## monoclinic SiGe5N8 (space group #6), point defect H_i[0], 28-atom cell, from the pure elements
vdW-DF-cx results
remark: doubtful: it includes the strain energy of another functional's geometry
E_f: 2.16 eV

## rhombohedral InZnScO4 (space group #160), point defect V_Sc[0], 28-atom cell, from the pure elements
PET-OMat-S (machine-learned potential) results
E_f: 11.99 eV

## trigonal Hg2CdSeTe2 (space group #156), point defect Te_Se[0], 24-atom cell, from the pure elements
r2SCAN+D3(BJ)-ATM results
E_f: 0.25 eV

## orthorhombic Ti3NbO8 (space group #25), point defect V_O[0] (site 5 of 6), 24-atom cell, from the pure elements
MACE-MPA-0 (machine-learned potential) results
E_f: 5.80 eV

## hexagonal MoSSe (space group #187), point defect S_Mo[0] (next to 6 Se), 24-atom cell, from the pure elements
PET-OMat-S+D3(BJ) (machine-learned potential) results
E_f: 4.52 eV

## MgTa2O6 (space group Pmn21), neutral Mg interstitial, 36-atom cell, from the pure elements
GGA-PBE results
remark: doubtful: it includes the strain energy of another functional's geometry
E_f: -0.68 eV

## trigonal Ga3InTeSe3 (space group #156), point defect Te_In[0], under -0.75% of biaxial strain in the (0001) plane (on the ordered crystal's own axes), 32-atom cell, from the pure elements
LDA results
remark: doubtful: it includes the strain energy of another functional's geometry
E_f: 2.21 eV

## trigonal Mo2S3Te (space group #156), point defect Mo_Te[0], 24-atom cell, from the pure elements
MACE-MPA-0 (machine-learned potential) results
remark: doubtful: it includes the strain energy of another functional's geometry
E_f: 2.50 eV

## trigonal ScGe2SbTe5 (space group #156), point defect Sb_Ge[0] (site 2 of 2), 36-atom cell, from the pure elements
SevenNet-0 (machine-learned potential) results
remark: doubtful: it includes the strain energy of another functional's geometry
E_f: 0.23 eV

## tetragonal KCsH2F4 (space group #97), point defect K_Cs[0], under -1.5% of biaxial strain in the (001) plane, 32-atom cell, from the pure elements
PBE+D3 results
remark: doubtful: it includes the strain energy of another functional's geometry
E_f: -0.51 eV

## orthorhombic CdP2, point defect V_P[0] (site 1 of 2), 24-atom cell, P-rich
PET-OMat-S (machine-learned potential) results
E_f: 1.70 eV

## FePtPd2Ni4 (space group P4mm), neutral Ni vacancy (next to 4 Ni, 4 Pd and 4 Pt), 32-atom cell, from the pure elements
GGA-PBEsol results
E_f: 1.55 eV